First-principles data

1. zircon-type ZrSiO₄, interstitial Cl atom (Clᵢ): DD-RSH-CAM (remark: a lower state may be missing; this method missed its lab check on levels) 0–0 transition energy for electron capture starting from charge state 0 4.25 eV, lattice reorganization energy λ (e⁻ capture, initial q = 0) 1.94 eV, average phonon energy for electron capture in charge state 0 62 meV, lower limit of the Huang-Rhys parameter for electron capture at q = 0 31.5, classical barrier for nonradiative electron capture in the 0 charge state 0.69 eV, peak emission energy Eem for electron capture at charge 0 (if radiative) 2.31 eV
2. rhombohedral lanthanum aluminium oxide, substitutional Ti impurity at the La site (Ti_La): DD-RSH-CAM (remark: this method missed its lab check on levels) 0–0 transition energy for electron capture starting from charge state +1 3.47 eV, lattice reorganization energy λ (e⁻ capture, initial q = +1) 1.48 eV, average phonon energy for electron capture in charge state +1 76 meV, lower limit of the Huang-Rhys parameter for electron capture at q = +1 19.6, classical barrier for nonradiative electron capture in the +1 charge state 0.66 eV, peak emission energy Eem for electron capture at charge +1 (if radiative) 1.98 eV
3. Al4Sb3As (space group P-43m), I on Sb's site, an ordered alloy: r²SCAN+rVV10 with HSE06 band edges (remark: a charge may not be stable) ZPL position for hole capture by a center of charge +1 1.15 eV, Franck–Condon relaxation energy on hole trapping by the +1 charge state 0.55 eV, average vibrational quantum for hole capture by a center of charge +1 18 meV, Huang–Rhys factor S (lower bound, hole capture, q = +1) 29.6, classical energy barrier for hole capture by multiphonon emission at charge +1 0.17 eV, spectral width of the emission at room temperature (h⁺ capture, initial q = +1) 0.40 eV
4. indium aluminum arsenide (In₃AlAs₄) (space group P4̄3m, No. 215), substitutional Rh impurity at the In site (Rh_In), alloy with an ordered atomic arrangement: HSE06 0–0 transition energy for electron capture starting from charge state +1 0.73 eV, lattice reorganization energy λ (e⁻ capture, initial q = +1) 0.20 eV, average phonon energy for electron capture in charge state +1 23 meV, lower limit of the Huang-Rhys parameter for electron capture at q = +1 8.6, classical barrier for nonradiative electron capture in the +1 charge state 0.36 eV, peak emission energy Eem for electron capture at charge +1 (if radiative) 0.53 eV
5. boron nitride (space group F4̄3m, No. 216), interstitial Pt atom (Ptᵢ): HSE06 (remark: a lower state may be missing; the guest may have taken a host atom's site; not converged with the cell's size; this method missed its lab check on levels) 0–0 transition energy for electron capture starting from charge state +1 3.14 eV, lattice reorganization energy λ (e⁻ capture, initial q = +1) 0.58 eV, average phonon energy for electron capture in charge state +1 128 meV, classical barrier for nonradiative electron capture in the +1 charge state 2.83 eV, peak emission energy Eem for electron capture at charge +1 (if radiative) 2.56 eV, photoluminescence linewidth at room temperature for recombination of a conduction-band electron with the defect in charge state +1 0.65 eV
6. magnesium zinc selenide (MgZn₃Se₄) (space group P4̄3m, No. 215), substitutional Pt impurity at the Zn site (Pt_Zn), alloy with an ordered atomic arrangement: DD-RSH-CAM ZPL position for hole capture by a center of charge -1 2.01 eV, Franck–Condon relaxation energy on hole trapping by the -1 charge state 0.81 eV, average vibrational quantum for hole capture by a center of charge -1 17 meV, Huang–Rhys factor S (lower bound, hole capture, q = -1) 48.1, classical energy barrier for hole capture by multiphonon emission at charge -1 0.44 eV, Eem (radiative h⁺ capture, initial charge -1) 1.20 eV
7. GaAl7N8 (space group Cm), interstitial Pd, an ordered alloy: HSE06 (remark: a lower state may be missing; not converged with the cell's size; this method missed its lab check on levels) 0–0 transition energy for electron capture starting from charge state +1 3.38 eV, lattice reorganization energy λ (e⁻ capture, initial q = +1) 0.72 eV, peak emission energy Eem for electron capture at charge +1 (if radiative) 2.66 eV, photoluminescence linewidth at room temperature for recombination of a conduction-band electron with the defect in charge state +1 0.58 eV
8. gallium aluminum phosphide (GaAl₃P₄) (space group P4̄3m, No. 215), substitutional C impurity at the Al site (C_Al), alloy with an ordered atomic arrangement: DD-RSH-CAM (remark: a charge may not be stable; this method missed its lab check on levels) ZPL position for hole capture by a center of charge 0 1.84 eV, Franck–Condon relaxation energy on hole trapping by the 0 charge state 0.94 eV, average vibrational quantum for hole capture by a center of charge 0 23 meV, Huang–Rhys factor S (lower bound, hole capture, q = 0) 40.4, classical energy barrier for hole capture by multiphonon emission at charge 0 0.21 eV, Eem (radiative h⁺ capture, initial charge 0) 0.90 eV
9. luzonite Ga3AlAs4 (space group P-43m), Ba on Al's site, an ordered alloy: r²SCAN with HSE06 band edges (remark: this method missed its lab check on levels) 0–0 transition energy for electron capture starting from charge state 0 0.91 eV, lattice reorganization energy λ (e⁻ capture, initial q = 0) 0.33 eV, average phonon energy for electron capture in charge state 0 14 meV, lower limit of the Huang-Rhys parameter for electron capture at q = 0 24.5, classical barrier for nonradiative electron capture in the 0 charge state 0.25 eV, photoluminescence linewidth at room temperature for recombination of a conduction-band electron with the defect in charge state 0 0.31 eV
10. lead(II) zirconate (space group Pbam, No. 55), substitutional Ge impurity at the Zr site (Ge_Zr): r²SCAN with HSE06 band edges (remark: the carriers may be the host's own; a charge may not be stable) 0–0 transition energy for electron capture starting from charge state +4 3.05 eV, lattice reorganization energy λ (e⁻ capture, initial q = +4) 0.85 eV, photoluminescence linewidth at room temperature for recombination of a conduction-band electron with the defect in charge state +4 0.53 eV
11. indium aluminum phosphide (InAl₃P₄) (space group P4̄3m, No. 215), substitutional Sb impurity at the P site (Sb_P), alloy with an ordered atomic arrangement: DD-RSH-CAM 0–0 transition energy for electron capture starting from charge state +1 2.37 eV, lattice reorganization energy λ (e⁻ capture, initial q = +1) 0.29 eV, average phonon energy for electron capture in charge state +1 30 meV, lower limit of the Huang-Rhys parameter for electron capture at q = +1 9.7, classical barrier for nonradiative electron capture in the +1 charge state 3.71 eV, peak emission energy Eem for electron capture at charge +1 (if radiative) 2.08 eV
12. Ga7AlAs8 (space group F-43m), Cr on Al's site, an ordered alloy: DD-RSH-CAM (remark: may be too deep; this method missed its lab check on levels) 0–0 transition energy for electron capture starting from charge state 0 1.27 eV, lattice reorganization energy λ (e⁻ capture, initial q = 0) 0.14 eV, average phonon energy for electron capture in charge state 0 25 meV, lower limit of the Huang-Rhys parameter for electron capture at q = 0 5.7, classical barrier for nonradiative electron capture in the 0 charge state 2.20 eV, peak emission energy Eem for electron capture at charge 0 (if radiative) 1.13 eV
13. rutile germanium(IV) oxide (space group P4₂/mnm, No. 136), interstitial Mn atom (Mnᵢ): DD-RSH-CAM (remark: a lower state may be missing; this method missed its lab check on levels) ZPL position for hole capture by a center of charge +2 2.87 eV, Franck–Condon relaxation energy on hole trapping by the +2 charge state 1.48 eV, average vibrational quantum for hole capture by a center of charge +2 83 meV, Huang–Rhys factor S (lower bound, hole capture, q = +2) 17.9, classical energy barrier for hole capture by multiphonon emission at charge +2 0.33 eV, Eem (radiative h⁺ capture, initial charge +2) 1.39 eV
14. 2H-molybdenum(IV) telluride (space group P6₃/mmc, No. 194), interstitial Au atom (Auᵢ): r²SCAN+rVV10 with HSE06 band edges (remark: a lower state may be missing; a charge may not be stable) ZPL position for hole capture by a center of charge 0 0.98 eV, Franck–Condon relaxation energy on hole trapping by the 0 charge state 0.21 eV, spectral width of the emission at room temperature (h⁺ capture, initial q = 0) 0.25 eV
15. indium aluminum arsenide (InAl₃As₄) (space group P4̄3m, No. 215), substitutional Ru impurity at the In site (Ru_In), alloy with an ordered atomic arrangement: DD-RSH-CAM ZPL position for hole capture by a center of charge -1 1.38 eV, Franck–Condon relaxation energy on hole trapping by the -1 charge state 0.23 eV, average vibrational quantum for hole capture by a center of charge -1 28 meV, Huang–Rhys factor S (lower bound, hole capture, q = -1) 8.3, classical energy barrier for hole capture by multiphonon emission at charge -1 1.41 eV, Eem (radiative h⁺ capture, initial charge -1) 1.15 eV
16. tetragonal BaTiO3 (space group P4mm), interstitial K: DD-RSH-CAM (remark: the perfect host is probably unstable at 0 K; a lower state may be missing; this method missed its lab check on levels) ZPL position for hole capture by a center of charge 0 3.69 eV, Franck–Condon relaxation energy on hole trapping by the 0 charge state 1.24 eV, average vibrational quantum for hole capture by a center of charge 0 79 meV, Huang–Rhys factor S (lower bound, hole capture, q = 0) 15.7, classical energy barrier for hole capture by multiphonon emission at charge 0 1.21 eV, Eem (radiative h⁺ capture, initial charge 0) 2.45 eV